| Crystal | Space group | Case | Functional | Remark | Result | experimental value |
|---|---|---|---|---|---|---|
| Al2Ga3InP6 | P3m1 | neutral In-on-Ga antisite (site 2 of 3), 36-site supercell | PBE | - | calculated largest E_g near the Fermi energy 1.019 eV; calculated energy separation between the highest filled and lowest empty states 1.019 eV | - |
| C5Si4Sn | P3m1 | - | revPBE | - | calculated largest E_g near the Fermi energy 0.992 eV; calculated energy separation between the highest filled and lowest empty states 0.992 eV | - |
| Al2CTe | R3m | - | LDA | - | calculated largest E_g near the Fermi energy 0.438 eV; calculated energy separation between the highest filled and lowest empty states 0.000 eV | - |
| Al2O3 | R-3 | neutral Al vacancy (site 1 of 3), 70-atom cell | r²SCAN | - | calculated largest E_g near the Fermi energy 6.299 eV; calculated energy separation between the highest filled and lowest empty states 0.000 eV | undoped Al2O3 (α, R-3c): band gap 8.7 eV (single crystal) |
| Bi4SnTe7 | P-3m1 | - | rev-vdW-DF2 | - | calculated largest E_g near the Fermi energy 0.306 eV; calculated energy separation between the highest filled and lowest empty states 0.306 eV | - |
| GeHf3O8 | P-43m | Y dopant on a Hf site, 1 of 6 replaced | PBE0 | doubtful | calculated largest E_g near the Fermi energy 6.110 eV; net spin magnetic moment per cell 0.234 Bohr magnetons; maximum atom-resolved spin moment 0.031 Bohr magnetons | - |
| K2ClBr | R-3m | Se substituting for Cl, 14.3% Se | LDA | - | calculated largest E_g near the Fermi energy 3.393 eV; calculated energy separation between the highest filled and lowest empty states 0.000 eV | - |
| 4H-SZn | - | In dopant on a Zn site (site 1 of 2), 25% In-doped | r²SCAN | - | calculated largest E_g near the Fermi energy 0.820 eV; calculated energy separation between the highest filled and lowest empty states 0.000 eV | undoped SZn (4H, P63mc): band gap 3.85 eV |
| S3Se5W4 | P3m1 | - | HSE06@PBE | - | calculated largest E_g near the Fermi energy 1.170 eV; calculated energy separation between the highest filled and lowest empty states 1.170 eV | - |
| Au2O3 | Fdd2 | N dopant on an O site (2-fold site), 16.7% N-doped | HSE06@PBE | - | calculated largest E_g near the Fermi energy 2.210 eV; calculated energy separation between the highest filled and lowest empty states 2.210 eV; net spin magnetic moment per cell 1 Bohr magnetons; maximum atom-resolved spin moment 0.322 Bohr magnetons | - |
| Al4PSb3 | P-43m | - | HSE06 | - | calculated largest E_g near the Fermi energy 1.527 eV; calculated energy separation between the highest filled and lowest empty states 1.527 eV | - |
| C7Si | P-42m | ε_biaxial = -1%, strain plane (001) | PBE0@PBE | - | calculated largest E_g near the Fermi energy 4.287 eV; calculated energy separation between the highest filled and lowest empty states 4.287 eV | - |